Computed values

At the r2SCAN level, CsNp(SO4)2 [P21/c] shows an elastic constant (C44) of 16.6 GPa, an elastic constant (C55) of 22.4 GPa, an elastic constant (C66) of 16.9 GPa, an elastic constant (C15) of 5.4 GPa, an elastic constant (C25) of -0.4 GPa and an elastic constant (C35) of 0.6 GPa. According to r2SCAN, Au$_2$Pd$_6$V [No. 189] has an elastic constant (C11) of 249 GPa, an elastic constant (C12) of 150 GPa, an elastic constant (C13) of 112 GPa, an elastic constant (C33) of 261 GPa and an elastic constant (C44) of 28.7 GPa.